Calculated properties

According to LDA, Hg5Se4Te (R3m) (+2.4% uniaxial strain along [0001], other dimensions held) has a ΔE vs. the undeformed cell of 4.380 meV/atom and an axial stress under uniaxial loading (tensile positive) of 1.972 GPa.

According to MACE-MPA-0 (machine-learned potential), orthorhombic Co3Ga2Ge (Cmmm, No. 65) ([100]–[001] shear strain: +2.4%) has a ΔE vs. the undeformed cell of 1.852 meV/atom and a tangential stress of 2.082 GPa.

At the PBEsol level, rhombohedral RbLaIn2Cl6 (R3, No. 146) ((10-10) in-plane biaxial strain of +1.6%, no out-of-plane cell relaxation) shows a ΔE vs. the undeformed cell of 1.429 meV/atom and an average in-plane normal stress (+ tensile, − compressive) of 0.387 GPa.

According to r2SCAN, bixbyite indium oxide (-1.2% biaxial strain parallel to (001)) has a ΔE vs. the undeformed cell of 3.052 meV/atom and an average in-plane normal stress (+ tensile, − compressive) of -3.142 GPa.

According to r2SCAN, rhombohedral AlBN2 (R3m, No. 160) (uniaxial strain ∥ [0001]: +0.75%) has a ΔE vs. the undeformed cell of 0.913 meV/atom and an axial stress under uniaxial loading (tensile positive) of 5.109 GPa.

At the SevenNet-l3i5+D3(BJ) (machine-learned potential) level, orthorhombic calcium indate (CaIn2O4) (Cmcm, No. 63) (+1.5% biaxial strain parallel to (100)) shows a ΔE vs. the undeformed cell of 5.049 meV/atom and an average in-plane normal stress (+ tensile, − compressive) of 4.135 GPa.

According to MACE-MPA-0 (machine-learned potential), rhombohedral AgCNS (R3m, No. 160) (uniaxial strain ∥ [1-100]: +1.5%) has a ΔE vs. the undeformed cell of -0.718 meV/atom and an axial stress under uniaxial loading (tensile positive) of -0.078 GPa.

According to vdW-DF2, monoclinic indium monoselenide (InSe) (C2/m, No. 12) (uniaxial strain ∥ [001]: -1.5%) has a ΔE vs. the undeformed cell of 0.231 meV/atom and an axial stress under uniaxial loading (tensile positive) of -0.123 GPa.

According to GFN1-xTB (tight binding), B3N2P (Imm2) (+2.4% biaxial strain in the (100) plane) has a ΔE vs. the undeformed cell of 18.90 meV/atom and an average in-plane normal stress (+ tensile, − compressive) of 15.54 GPa.

At the PBEsol level, GaAl3P2Bi2 (R3m) (-0.75% biaxial strain in the (0001) plane) shows a ΔE vs. the undeformed cell of 0.917 meV/atom and an average in-plane normal stress (+ tensile, − compressive) of -0.708 GPa.

According to LDA, triclinic SeTe2 (P1, No. 1) (-1% biaxial strain parallel to (001)) has a ΔE vs. the undeformed cell of 2.368 meV/atom and an average in-plane normal stress (+ tensile, − compressive) of -1.383 GPa.

At the HSE06 level, trigonal Au2In2Sb (P-3m1, No. 164) (uniaxial strain ∥ [11-20]: -3%) (remark: doubtful: the k-mesh, or the interpolation on it, may be too coarse) shows a ΔE vs. the undeformed cell of -2.209 meV/atom and an axial stress under uniaxial loading (tensile positive) of 0.272 GPa.

According to r2SCAN, rhombohedral Mg2CdZn2O5 (R-3m, No. 166) (uniaxial strain ∥ [1-100]: +1.5%, transverse dimensions constant) has a ΔE vs. the undeformed cell of 1.883 meV/atom and an axial stress under uniaxial loading (tensile positive) of 4.138 GPa.

According to r2SCAN, hexagonal molybdenum dinitride (MoN2) (P63/mmc, No. 194) (uniaxial strain ∥ [1-100]: +2.4%) has a ΔE vs. the undeformed cell of 7.661 meV/atom and an axial stress under uniaxial loading (tensile positive) of 10.54 GPa.

According to LDA, rhombohedral ScZnAlO4 (R3m, No. 160) (uniaxial strain ∥ [0001]: -1.2%) has a ΔE vs. the undeformed cell of 1.169 meV/atom and an axial stress under uniaxial loading (tensile positive) of -2.925 GPa.

At the rVV10 level, TiAs2S6 (R3) (+1.5% biaxial strain in the (0001) plane) shows a ΔE vs. the undeformed cell of 2.483 meV/atom and an average in-plane normal stress (+ tensile, − compressive) of 1.069 GPa.

According to r²SCAN+rVV10, monoclinic Tl2BaSn2Te4 (C2/m, No. 12) (uniaxial strain ∥ [010]: -1.5%) has a ΔE vs. the undeformed cell of 1.063 meV/atom and an axial stress under uniaxial loading (tensile positive) of -0.643 GPa.

According to r2SCAN, rhombohedral Ga5Al2P3Sb4 (R3m, No. 160) ((0001) in-plane biaxial strain of +3%, no out-of-plane cell relaxation) has a ΔE vs. the undeformed cell of 20.68 meV/atom and an average in-plane normal stress (+ tensile, − compressive) of 4.096 GPa.

According to PBEsol, NbPtGa (F-43m) (+1% uniaxial strain along [001]) has a ΔE vs. the undeformed cell of 0.689 meV/atom and an axial stress under uniaxial loading (tensile positive) of 1.348 GPa.

At the MACE-MPA-0 (machine-learned potential) level, Heusler MnCo2Ge (uniaxial strain ∥ [111]: +1.6%) shows a ΔE vs. the undeformed cell of 2.871 meV/atom and an axial stress under uniaxial loading (tensile positive) of 4.742 GPa.

According to r2SCAN, tetragonal CZTS (Cu2ZnSnS4) (I-4, No. 82) (+3.6% biaxial strain parallel to (001)) has a ΔE vs. the undeformed cell of 12.92 meV/atom and an average in-plane normal stress (+ tensile, − compressive) of 2.812 GPa.

According to PET-OMAD-S (machine-learned potential), orthorhombic Mg2Cd3S4Se (Imm2, No. 44) (+0.75% biaxial strain parallel to (001)) has a ΔE vs. the undeformed cell of 0.364 meV/atom and an average in-plane normal stress (+ tensile, − compressive) of 0.317 GPa.

According to rev-vdW-DF2, diamond (carbon) (uniaxial strain ∥ [111]: -2.4%) has a ΔE vs. the undeformed cell of 12.61 meV/atom and an axial stress under uniaxial loading (tensile positive) of -30.03 GPa.

At the PBEsol level, CaZrHf2O7 (C2) (+1% biaxial strain in the (001) plane) shows a ΔE vs. the undeformed cell of 1.764 meV/atom and an average in-plane normal stress (+ tensile, − compressive) of 1.842 GPa.

According to PET-MAD-S 1.6 (machine-learned potential), tetragonal RaAuSeF (P4/nmm, No. 129) (-0.5% biaxial strain parallel to (110)) has a ΔE vs. the undeformed cell of 0.167 meV/atom and an average in-plane normal stress (+ tensile, − compressive) of -0.188 GPa.

At the AM05 level, CaZrN2 (R-3m) (+0.5% biaxial strain in the (0001) plane) shows a ΔE vs. the undeformed cell of 0.759 meV/atom and an average in-plane normal stress (+ tensile, − compressive) of 2.095 GPa.

According to r2SCAN, FeSi-type RuSi (P213) (-1% uniaxial strain along [110]) has a ΔE vs. the undeformed cell of 1.265 meV/atom and an axial stress under uniaxial loading (tensile positive) of -3.121 GPa.

According to r2SCAN, rock-salt gallium nitride (uniaxial strain ∥ [001]: +2%, transverse dimensions constant) has a ΔE vs. the undeformed cell of 4.066 meV/atom and an axial stress under uniaxial loading (tensile positive) of 6.712 GPa.

According to PBEsol, Mg2C3 (C2/m) (-1.5% biaxial strain in the (100) plane) has a ΔE vs. the undeformed cell of 2.353 meV/atom and an average in-plane normal stress (+ tensile, − compressive) of -2.391 GPa.

At the PBEsol level, tetragonal Pt3RhCu2Al6 (I4mm, No. 107) (+2% biaxial strain parallel to (001)) (remark: doubtful) shows a ΔE vs. the undeformed cell of 6.059 meV/atom.

According to rigid-ion Morse (force field), monoclinic Mg2ZnO3 (Cc, No. 9) (+1.2% biaxial strain parallel to (001)) has a ΔE vs. the undeformed cell of 2.376 meV/atom and an average in-plane normal stress (+ tensile, − compressive) of 2.631 GPa.

According to PET-MAD-S 1.6 (machine-learned potential), trigonal ordered Sn0.0625Ge0.75Si0.1875 (P3m1, No. 156) ((0001) in-plane biaxial strain of +3%, no out-of-plane cell relaxation) has a ΔE vs. the undeformed cell of 19.26 meV/atom and an average in-plane normal stress (+ tensile, − compressive) of 4.178 GPa.